DFT results

Formula; Space group; Case; Method; Result
GaPbPt4Y2; P-3m1, trigonal; -; PET-OMat-S (machine-learned potential); min. optical phonon freq. at Γ (imag. as negative) 53.80 1/cm
LaH2Br; R-3m; -; rev-vdW-DF2; min. optical phonon freq. at Γ (imag. as negative) 41.37 1/cm
Hf3SiO; Cmcm, orthorhombic; -; SevenNet-0 (machine-learned potential); min. optical phonon freq. at Γ (imag. as negative) 61.99 1/cm
CrNa3O8; I-42m, tetragonal; -; SevenNet-0+D3(BJ) (machine-learned potential); min. optical phonon freq. at Γ (imag. as negative) -64.09 1/cm
NiOsY2Ge4; Amm2, orthorhombic; -; PBEsol; min. optical phonon freq. at Γ (imag. as negative) 39.44 1/cm
Ni7V; P-6m2, hexagonal; -; PBEsol; min. optical phonon freq. at Γ (imag. as negative) 99.14 1/cm
GaIn4PAs4; Imm2, orthorhombic; -; PBEsol; min. optical phonon freq. at Γ (imag. as negative) 44.39 1/cm
Al3Ga2NiLu3; P-62m, hexagonal; -; SevenNet-l3i5 (machine-learned potential); min. optical phonon freq. at Γ (imag. as negative) 77.02 1/cm
C10H12O8; P-1, triclinic; under 6 GPa; r²SCAN+D3(BJ); min. optical phonon freq. at Γ (imag. as negative) 88.76 1/cm
CsRbBrI; P4/mmm; -3% uniaxial strain along [100], other dimensions held; PET-OMAD-S (machine-learned potential); min. optical phonon freq. at Γ (imag. as negative) 22.40 1/cm
Ni4Pd3Co; I4/mmm, tetragonal; -; PBEsol; min. optical phonon freq. at Γ (imag. as negative) 116.5 1/cm
AlGa7P4As4; R3m, rhombohedral; -; SevenNet-l3i5 (machine-learned potential); min. optical phonon freq. at Γ (imag. as negative) 31.34 1/cm
Tl2SCl4Br2; I4/mmm; -; PBEsol; "min. optical phonon freq. at Γ (imag. as negative) 15.40 1/cm; average high-frequency dielectric constant 5.788; long-wavelength index of refraction (isotropic average) 2.406"
NiFeRh4Zr2; Cmmm, orthorhombic; -; MACE-MPA-0 (machine-learned potential); min. optical phonon freq. at Γ (imag. as negative) 93.75 1/cm
SrCoCdGa2; P4/mmm; -; MACE-MPA-0 (machine-learned potential); min. optical phonon freq. at Γ (imag. as negative) 20.04 1/cm
Ni2CeMgP2; P-3m1, trigonal; -; SevenNet-l3i5 (machine-learned potential); min. optical phonon freq. at Γ (imag. as negative) 83.71 1/cm
Sb2Ga2PAs3; F-43m, cubic; -; PBEsol; min. optical phonon freq. at Γ (imag. as negative) -42.07 1/cm
NaIrS2; P-3m1; -; HISS; min. optical phonon freq. at Γ (imag. as negative) 120.6 1/cm
MgMoTiC; P63mc, hexagonal; -; HSE06; min. optical phonon freq. at Γ (imag. as negative) 60.59 1/cm
AlTa5C2; P-6m2, hexagonal; -; PET-OMAD-S (machine-learned potential); min. optical phonon freq. at Γ (imag. as negative) 35.63 1/cm
Pt4RhNi3; I4/mmm, tetragonal; -; SevenNet-l3i5 (machine-learned potential); min. optical phonon freq. at Γ (imag. as negative) 55.10 1/cm
Mo2SSe3; P3m1, trigonal; -; rev-vdW-DF2; min. optical phonon freq. at Γ (imag. as negative) 26.62 1/cm
AlCr2HfC2; P63/mmc, hexagonal; -; PBEsol; min. optical phonon freq. at Γ (imag. as negative) 51.41 1/cm
Ga3AgCa; I-4m2, tetragonal; -; PBEsol; min. optical phonon freq. at Γ (imag. as negative) 57.46 1/cm